Calculated properties

## SiH3 on CoSi(100), Co/Si-terminated, precovered with EtCp at 1.9 nm⁻², lateral cell area: 1.56 nm²
rev-vdW-DF2 results
shortest bond from adsorbate Si to surface Co: 2.26 Å
shortest bond from adsorbate Si to surface Si: 2.78 Å
shortest bond from adsorbate H to surface Co: 1.56 Å
longest Si-H bond length within the adsorbate: 1.75 Å